compound  space group  system  functional  result
Ti16C5N3  Cm  dilute Cu solute  r²SCAN  ΔH_sol(Cu) 1.99 eV; Cu dissolution enthalpy under solute-saturated conditions 2.34 eV; volume change per Cu solute atom 10.4 Å^3; heat of solution at saturation minus that from the element 0.35 eV
CuGaSnSeS3  P1  -  HSE06  formation energy per atom -0.56 eV atom⁻¹